Simulation summary

GaInTe<sub>5</sub> (space group Cmc2<sub>1</sub>, #36) by SCAN (remark: doubtful: it includes the strain energy of another functional's geometry) → mixing enthalpy with respect to Cc In<sub>2</sub>Te<sub>5</sub> and Cc Ga<sub>2</sub>Te<sub>5</sub> 5.315 meV/atom
In3GaTe10 (space group Cm) by PET-MAD-S 1.6+D3(BJ) (machine-learned potential) (remark: doubtful) → mixing enthalpy with respect to Cc In<sub>2</sub>Te<sub>5</sub> and Cc Ga<sub>2</sub>Te<sub>5</sub> 1.937 meV/atom